Computed values

When the Ti_Hf defect (next to 4 N and 2 O) in Hf5N5O2 (space group C2/m) (1 in every 15 substituted) is calculated with r²SCAN, the average DOS within approximately ±0.4 eV of the Fermi level is 0.104 states/eV per atom.
We ran GGA-PBE on Ta substituting for Nb in NbWS4 (space group P-6m2) (1 in 4) and found that its average DOS within approximately ±0.4 eV of the Fermi level is 0.349 states/eV per atom.